DFT results

crystal  space group  system  functional  remark  result
Ti2RhPd  P4/mmm  -  r²SCAN  -  lowest magnon velocity 17 km/s
Dy2O3  Ia-3  Ga on Dy's site, site 8a at 0 0 0, in the growth that favours it most  r2SCAN with HSE06 band edges  -  formation energy (charge +2, Fermi level at VBM) 0.53 eV
CdSnGeAsP  P1  -  r²SCAN  -  RMS atomic displacement (Ge, a axis, 298 K) 0.101 Å; rms displacement of Ge along the b axis at 298 K 0.105 Å; rms displacement of Ge along c at 298 K 0.099 Å; RMS atomic displacement (As, a axis, 298 K) 0.097 Å; rms displacement of As along the b axis at 298 K 0.105 Å; rms displacement of As along c at 298 K 0.103 Å
TaPdPt<sub>4</sub>  C2/m  -  r²SCAN  -  quadrupole asymmetry parameter for palladium 0.06
monoclinic Na1 O7 P2 Y1  #4  temperature: 300 K  r²SCAN  -  phonon thermal conductivity 1.3 W/(m·K); lattice thermal conductivity without isotope scattering 1.3 W/(m·K); polycrystalline lattice thermal conductivity (100 nm grain size) 1.2 W/(m·K); lattice thermal diffusivity 0.64 mm²/s; anharmonic linewidth/frequency (heat-capacity-weighted, %) 4.0
CaMg3(CO3)4  R32  at 300 K  r²SCAN  -  phonon frequency below which 50% of the heat is carried for a grain size of 100 nm 114 cm-1; phonon frequency below which 90% of the heat is carried for a grain size of 100 nm 248 cm-1
P-421m BaSe3(101) on C2/c Bi2Se3O10(100)  -  -  r2SCAN+rVV10 with HSE06 band edges  this method missed its lab check  ΔE<sub>c</sub> (BaSe<sub>3</sub> relative to Bi<sub>2</sub>Se<sub>3</sub>O<sub>10</sub>) 1.23 eV
Cs<sub>2</sub>ReI<sub>5</sub>Br  I4mm  -  r2SCAN+SOC  -  rhenium orbital moment m<sub>orb</sub> for S ∥ c 0.046 Bohr magnetons; Re orbital moment for magnetization along [110] 0.016 Bohr magnetons; Br orbital moment for magnetization along [110] 0.014 Bohr magnetons
CoPd3Pt4  I4/mmm  -  r²SCAN  -  average Bader charge of Co 0.76 e; average Bader charge of Pd 0.08 e; average Bader charge of Pt -0.25 e
EuWF6  C2/m  -  r2SCAN+U  -  antiferromagnetic transition temperature 28 K; magnetic ordering temperature in the mean-field approximation 39 K; T<sub>CW</sub> 15 K; magnon bandwidth 12 meV; maximum spin-wave velocity 0.79 km/s
NaC<sub>3</sub>H<sub>2</sub>O<sub>3</sub>N<sub>3</sub>·H<sub>2</sub>O  P-1  positive charge carriers (holes)  HSE06+SOC  The holes are so heavy that they may hop rather than move in bands, which the calculation assumes  maximum PF/τ at 300 K 3.8 ×10¹⁰ W/(m K² s); maximum PF/τ at 600 K 3.4 ×10¹⁰ W/(m K² s); maximum PF/τ at 900 K 2.9 ×10¹⁰ W/(m K² s)
C<sub>16</sub>H<sub>15</sub>N<sub>3</sub>O<sub>3</sub>S  P-1  -  r2SCAN+rVV10 shifted to the HSE06 gap  -  Abbe number 5.9
BaLa2Rh  R3m  -  r²SCAN  -  Ba 5p PDOS per atom integrated over occupied states 6.0; Ba 5p-band center vs. E<sub>F</sub> (occupied states) -14.57 eV; La 5d PDOS per atom integrated over occupied states 2.1; La 5d-band center vs. E<sub>F</sub> (occupied states) -1.75 eV; La 4f PDOS per atom integrated over occupied states 0.2; La 4f-band center vs. E<sub>F</sub> (occupied states) -2.22 eV
RbBiF<sub>6</sub> (rubidium hexafluorobismuthate)  R-3  positive charge carriers (holes)  HSE06+SOC  The holes are so heavy that they may hop rather than move in bands, which the calculation assumes  thermopower S with 1e+18 carriers/cm³ at 300 K 858 uV/K; thermopower S with 1e+19 carriers/cm³ at 300 K 660 uV/K; thermopower S with 1e+20 carriers/cm³ at 300 K 461 uV/K; thermopower S with 1e+21 carriers/cm³ at 300 K 264 uV/K
Ca4IrBi  C2/c  -  r²SCAN  -  Bi NQCC (absolute value) 247 MHz; highest NQR transition frequency for Bi 41.2 MHz
TlCrOsO<sub>6</sub>  P312  189Os nuclear gamma resonance (NGR) spectrum  r²SCAN  -  eQV_zz(Os) -2.80 mm/s; principal EFG component V<sub>zz</sub> at the Os site -3.93 ×10²¹ V/m²; quadrupole asymmetry parameter for osmium 0.87